Computed values

Calculations on CHNC/Mo(111) with rev-vdW-DF2 (remark: this method missed its lab check) yield an E_form (ref. CH4(g), NH3(g), H2(g)) of 2.14 eV.

With transition-state theory on optB88-vdW//r2SCAN+rVV10, we obtain for the reaction butanal → C4H8O* (in which the surface's O-Si bond parts) on amorphous SiO2 with 4.1 OH per nm² (1.45 nm² cell, gas at 10 Pa) (remark: r2SCAN+rVV10 missed its lab check on sticking probabilities; one patch of a glass that a learned potential made; the slab has a lower form; with estimated vibrations) a log10 of the net rate per site in s⁻¹ at 150 °C, ignoring competing reactions of -11.7, a log10 of the net rate per site in s⁻¹ at 250 °C, ignoring competing reactions of -8.6, a log10 of the net rate per site in s⁻¹ at 350 °C, ignoring competing reactions of -7.5 and a log10 of the net rate per site in s⁻¹ at 450 °C, ignoring competing reactions of -6.7.

Calculations on the gas-phase ligand exchange Cu(acac)2 + SiH3N(CH3)2 → Cu(N(CH3)2)(acac) + SiH3OC(CH3)(CHC(CH3)(O)) (acac: acetylacetonate) with transition-state theory with Eckart tunneling on r2SCAN-D4//ωB97X-D3(BJ) (remark: not checked against measurements) yield a log₁₀ of the rate coefficient in cm³ molecule⁻¹ s⁻¹ at 100 °C in the high-pressure limit of -25.0, a log₁₀ of the rate coefficient in cm³ molecule⁻¹ s⁻¹ at 200 °C in the high-pressure limit of -23.1, a log₁₀ of the rate coefficient in cm³ molecule⁻¹ s⁻¹ at 300 °C in the high-pressure limit of -21.8 and a log₁₀ of the rate coefficient in cm³ molecule⁻¹ s⁻¹ at 400 °C in the high-pressure limit of -20.9.

Calculations on aqueous-phase scission of the gallium–oxygen bond in GaF2(H2O)-OGa(OH)2(H2O) (a molecular model for Ga2O3) by H3PO4 (3 further explicit waters, etchant at 1 mol/L, a path on which the metal first binds the new group) with PBE0-D3(BJ)/SMD//B3LYP-D4 (remark: this method missed its lab check; includes the metal's uptake of water; the metal may hold too few waters; forms with a further bridge, which can be much lower, were left out) yield a Gibbs free energy of association of the separated reactants into the reactant complex at 25 °C of -27.7 kJ/mol, a Gibbs free energy of the first transition state (Ga-O bond formation) relative to the separated reactants at 25 °C of 3.3 kJ/mol, a relative Gibbs energy of intermediate 1 (bond intact, new group other than H2O on the metal center, 25 °C, separated reactants = 0) of -24.1 kJ/mol, a G_rel of the 2nd TS (3 H transfers, T = 25 °C, zero at isolated reactants) of -19.6 kJ/mol, a Gibbs free energy change at 25 °C from the separated reactants to the second intermediate, with the bond intact and a new non-water ligand on the metal center of -47.6 kJ/mol and a TS3 free energy vs. free reactants (Ga-O bond rupture, 25 °C) of -11.3 kJ/mol.

Calculations on the Mo(NH2)F5(a) + H(a) → Mo(NH2)F4(a) + HF(a) step on a β-Mo2N(001) slab with both Mo and N in the terminating layer with r2SCAN+rVV10//rev-vdW-DF2 (remark: the same calculation in rev-vdW-DF2 missed its lab check; may include the slab's own magnetism) yield a reaction barrier referenced to the separately adsorbed reactants of 1.36 eV.

With rev-vdW-DF2, we obtain for a (2 0 1) slab of RhSi in Pnma (outer planes as cut: RhSi/Rh/Si/Si at depths of 0.0/0.3/0.6/1.0 Å, axes: 5.6 × 3.1 × 6.4 Å) (remark: not checked against measurements) a specific surface energy of 2.47 J/m².

Calculations on a Ga atom (bonded to 5 O; to 4 O without the defect; 3.62 Å from the defect) at an O vacancy holding one H (charge -1; as H on metal; the missing O was bonded to 3 Ga; nearest metals Ga at 1.5 Å, Ga at 1.7 Å, Ga at 2.2 Å, Ga at 2.9 Å and Ga at 3.4 Å) in amorphous Ga2O3 with HSE06 on r2SCAN geometries (remark: such values missed their lab check; a learned potential made the glass; metals trap two of the electrons, and in HSE06 such forms are almost never as stable as charge +1; includes a lasting rearrangement of the glass; the sign means little, as η is near 1) yield a quadrupole interaction constant C_Q of the ⁷¹Ga nucleus of -9.2 MHz.

With PBEsol on rescaled r2SCAN geometries, we obtain for an unsupported 3.07-nm-thick nanosheet with (100) faces, made of NiSi in Pnma (48 atomic layers, both faces Si-terminated and cut 0.87 Å above the next Ni layer, 300 K, current along [010]) (remark: not checked against measurements) a ballistic Landauer conductance per unit width at μ − EF = -0.2 eV of 20.7 G₀/nm, a ballistic Landauer conductance per unit width at μ − EF = -0.1 eV of 20.5 G₀/nm, a ballistic Landauer conductance per unit width at μ − EF = +0.1 eV of 20.5 G₀/nm and a ballistic Landauer conductance per unit width at μ − EF = +0.2 eV of 19.3 G₀/nm.